Computed values

| Crystal | System | Method | Remark | Result |
|---|---|---|---|---|
| amorphous Si3N4 with 4.3 NH2 and 4.3 NH per nm² | reaction N-H* + MoO2Cl2 → N-MoO2Cl* + HCl at a full inhibitor layer of benzenethiol (bound by PhSH + NH2* → C6H5S* + NH3; 3.4 per nm²), 1.16 nm² cell | r2SCAN+rVV10 | not checked against measurements; its edge-sharing tetrahedra may be unusually reactive; one patch of a glass that a learned potential made; the slab has a lower form | TS energy relative to separated reactants 0.79 eV; E$_a$ from the adsorbed state 1.41 eV; E(adsorbed products) − E(separated reactants) 0.35 eV; reaction energy from the separated reactants to the separated products 0.70 eV |
| Ru (0001), bare | reaction Hf(NMe2)4 → C8H23HfN4* + H* (by C-H scission; Hf(NMe2)4 = tetrakis(dimethylamido)hafnium) at a full inhibitor layer of 1-hexyne (bound by BuCCH → C6H9* + ½ H2; 6.3 per nm²), less one molecule per cell,, 1.57 nm² cell | rev-vdW-DF2//r2SCAN+rVV10 | not checked against measurements; from a constrained structure, not a true saddle | TS energy relative to separated reactants 3.83 eV; E$_a$ from the adsorbed state 4.35 eV; ΔE$_{TS}$ = E$_{TS}$(with inhibitor) − E$_{TS}$(without inhibitor), best site on each surface 6.67 eV |
| Cu (111), bare | reaction Ru(EtCp)2 → Ru(EtCp)* + EtCp* (Ru(EtCp)2 = bis(ethylcyclopentadienyl)ruthenium) at a full inhibitor layer of butylamine (bound by BuNH2 → C4H10N* + ½ H2; 6.1 per nm²), less one molecule per cell,, 1.48 nm² cell | optB88-vdW//r2SCAN+rVV10 | not checked against measurements; from a constrained structure, not a true saddle; the inhibitors move aside, over an unknown barrier | TS energy relative to separated reactants 5.48 eV; E$_a$ from the adsorbed state 6.51 eV; ΔE$_{TS}$ = E$_{TS}$(with inhibitor) − E$_{TS}$(without inhibitor), best site on each surface 5.71 eV |
| OH-terminated amorphous SiO$_2$ (4.1 OH nm⁻²) | reaction O-H* + HfCpCl3 → O-Hf(C5H5)Cl2* + HCl (HfCpCl3 = trichloro(cyclopentadienyl)hafnium) at a full inhibitor layer of bis(dimethylamino)dimethylsilane (bound by SiMe2(NMe2)2 + H* → SiC4H12N* + C2H7N; 2.1 per nm²), 1.45 nm² cell | HSE06-D3(BJ)//r2SCAN+rVV10 | not checked against measurements; one patch of a glass that a learned potential made; the slab has a lower form | TS energy relative to separated reactants 0.33 eV; E$_a$ from the adsorbed state 1.20 eV; ΔE$_{TS}$ = E$_{TS}$(with inhibitor) − E$_{TS}$(without inhibitor), best site on each surface 0.83 eV; E(adsorbed products) − E(separated reactants) 0.31 eV; reaction energy from the separated reactants to the separated products 0.38 eV |